Computed values

* Ga-on-Al substitution close to the Al2O3/GaN(0001) heterointerface, a-Al2O3/GaN(0001) Ga-face, interface 1, 4.8 Å into the a-Al2O3, site bonded to 4 O: r²SCAN (remark: one site in one model; one charge is only metastable; the glass itself may hold the carrier; the same calculation in HSE06 missed its lab check) energy of the 0/-1 transition level relative to the valence-band edge of GaN 3.24 eV, energy of the 0/-2 transition level relative to the valence-band edge of GaN 2.87 eV
* interstitial H near the interface of HfO2 on GaN(0001), 1.0 Å into the amorphous HfO2 from interface 1, the Ga face, (0001), of GaN against HfO2, bonded to 1 O at charge +1, bonded to 2 Hf at charge -1: HISS (remark: one site in one model; not converged with the cell's size; the same calculation in HSE06 missed its lab check) energy of the +1/-1 transition level relative to the valence-band edge of GaN 3.00 eV
* an N vacancy near the interface of pseudomorphic Al0.5Ga0.5N on GaN(0001), 0.9 Å into the GaN from interface 2, the N face, (000-1), of GaN against Al0.5Ga0.5N, at a site bonded to 1 Al + 3 Ga: HSE06 (remark: one site in one model; one charge is only metastable; this method missed its lab check) energy of the 0/-1 transition level relative to the valence-band edge of GaN 3.35 eV, EC − Et (0/-1, GaN) -0.14 eV, energy of the 0/-1 transition level relative to the valence-band edge of Al0.5Ga0.5N 3.68 eV, EC − Et (0/-1, Al0.5Ga0.5N) 0.47 eV
* (V_N + 2H) defect near the interface of SiO2 on the polar surfaces of GaN, at a depth of 1.3 Å in GaN, measured from interface 1 between its Ga face (0001) and SiO2: HISS (remark: one site in one model; the defect moves or rebonds away from this site; includes a wider rearrangement of the stack; its depth differs with its charge; the same calculation in HSE06 missed its lab check) energy of the +1/-1 transition level relative to the valence-band edge of GaN 3.66 eV
* vacant O site near the boundary between Al2SiO5 and GaN(0001), depth 1.1 Å in a-Al2SiO5 from interface 2 with the N face (000-1) of GaN: TASK (remark: one site in one model; a lower structure may be missing; the same calculation in HSE06 missed its lab check) energy of the +2/0 transition level relative to the valence-band edge of GaN 2.05 eV
* H_i at the Si3N4/GaN interface for both polarities of GaN, 5.0 Å from interface 1 into the amorphous Si3N4 layer, Ga-polar GaN(0001) in contact with a-Si3N4, +1 charge state bonded to 1 N, -1 charge state bonded to 1 Si: TASK (remark: one site in one model; its depth differs with its charge; the same calculation in HSE06 missed its lab check) energy of the +1/-1 transition level relative to the valence-band edge of GaN 2.55 eV
* a Ga vacancy near the interface of pseudomorphic Al0.25Ga0.75N on GaN(0001), 4.2 Å into the Al0.25Ga0.75N from interface 1, the Ga face, (0001), of GaN against Al0.25Ga0.75N: HSE06 (remark: one site in one model; a metastable level; a broken-symmetry spin state; this method missed its lab check) energy of the +1/0 transition level relative to the valence-band edge of GaN 0.69 eV